Simulation summary

At the DFT-PBEsol level, Pb substituting for Ni in CdI2-type NiTe₂ (1 out of 9) (remark: doubtful) shows a substitution energy E_sub of 1.9 eV. According to DFT-HSE06, a 2D sheet of TiSn₄S₁₀ has a calculated widest band gap in the vicinity of the Fermi level of 1.509 eV and a calculated energy gap between occupied and unoccupied states of 1.509 eV. At the DFT-HSE06 level, a neutral H interstitial defect in Cs₅RbCl₆ [P3̄m1] (supercell of 36 atoms) shows a calculated widest band gap in the vicinity of the Fermi level of 4.393 eV, a calculated energy gap between occupied and unoccupied states of 4.393 eV, a total magnetic moment per cell of 1 Bohr magnetons and a max. atomic spin moment ms of 0.819 Bohr magnetons. According to PBE+D3(BJ), ordered Hf₀.₅Zr₀.₅Cl₄ [P2] has a formation enthalpy of -2.0 eV/atom. Measurements on Si3N4 (phase not stated) find a mean surface energy of 1.8 J/m² (powder, clean, not oxidised). According to DFT-PBEsol, the (0001) surface of beta-Si3N4 [P63/m] (4.4 Å film) has an E_surf of 3.0 J m-2. According to AM05, a (001) surface slab of WMo₂Si₆ (~10 Å thick ({100} of the parent tetragonal lattice), outermost Mo replaced by Nb) has an average DOS within approximately ±0.2 eV of the Fermi level of 0.458 states/eV per atom. At the DFT-PBE level, Ta₃Ge₂Si₄(001) [C2] (6.7 Å thick layer) shows a workfunction of 4.2 eV. At the DFT-PBEsol level, ordered PbSi₁.₅Ge₂.₅ [I4̄m2] shows a formation enthalpy of 0.2 eV/atom. At the PET-OMat-S (machine-learned potential) level, a neutral Te vacancy (site 2 of 2) in ordered ZnSe₀.₅Te₀.₅ [P3m1] (vs. pure elements, 32 atoms/cell) shows an E_form of 2.8 eV. According to DFT-r2SCAN, WSiC₂ [R3m] has an average DOS within approximately ±0.2 eV of the Fermi level of 0.389 states/eV per atom and a mean Fermi speed of 3.419 10⁵ m/s. At the PW91 level, α-Bi₂Pd (remark: doubtful: it includes the strain energy of another functional's geometry) shows a formation enthalpy of -0.2 eV/atom. According to DFT-r2SCAN, a neutral O vacancy (site 2 of 4) in ordered Sn₀.₅Si₀.₅O₂ [Pc] (supercell of 24 atoms) has a calculated widest band gap in the vicinity of the Fermi level of 3.586 eV and a calculated energy gap between occupied and unoccupied states of 3.586 eV. At the HSE06@PBE level, cubic SrF₂(110) (12.0 Å thick layer) shows a calculated lowest direct band-gap energy E_dir of 7.533 eV. At the DFT-PBEsol level, a neutral Cu-on-Ru antisite (site 5 of 5) in Ta6NbRu5Cu2 [Pm] (28-atom cell) shows an average outward relaxation of the first-neighbor shell around the defect of 0.004 angstrom and a maximum host-atom displacement of 0.057 angstrom. At the PBE+D3(BJ) level, a 2D sheet of HfTaPtSe₆ [Cm] (1 ML) shows a cleavage energy of 0.5 J m-2. At the DFT-r2SCAN level, neutral antisite Ti on the Hf sublattice in HfTi₂N₃ [P3̄m1] (supercell of 24 atoms) shows an average DOS within approximately ±0.4 eV of the Fermi level of 0.373 states/eV per atom. At the PBE0 level, In₆AlGaN₈ [Cm] shows a calculated electronic band gap of 2.3 eV. At the DFT-r2SCAN level, B substituting for Si (site 1 of 3) in ordered Sn₀.₁₂₅Si₀.₃₇₅Ge₀.₅ [Cm] (1 out of 12) shows a substitution energy E_sub of 0.8 eV. At the DFT-PBE level, PbSrNb₂O₆(100) [I4̄2m] (5.7 Å thick layer) shows a workfunction of 2.9 eV. According to HSE06@PBE, a (110) surface slab of SrS (thickness ≈ 8 Å, Ca substituted for the outermost Sr) has an IP of 5.4 eV. According to DFT-PBEsol, Al substituting for Mg (site 6 of 8) in Mg₈S₆SeTe [Cm] (doped with 12.5% aluminum) has a lattice parameter a of 26.92 angstrom, a lattice constant b of 4.247 angstrom, a c lattice constant of 6.949 angstrom, a mean dopant-site bond length (CN = 4) of 2.362 angstrom and a relative change in mean atomic volume of -1.095 %. At the DFT-r2SCAN level, a neutral In vacancy in wolframite InNbO₄ (supercell of 24 atoms) shows an average outward relaxation of the first-neighbor shell around the defect of 0.107 angstrom and a maximum host-atom displacement of 0.307 angstrom. At the RPBE+D3 level, a sheet of BiSbSe2Te shows an IP of 5.4 eV. According to DFT (LDA), Cd₃Ag₂Hg₁₀Te₁₅ [C2] (intermediate pair) (remark: doubtful: it includes the strain energy of another functional's geometry) has an E_int of the pair (< 0 for attraction) of 0.131 eV.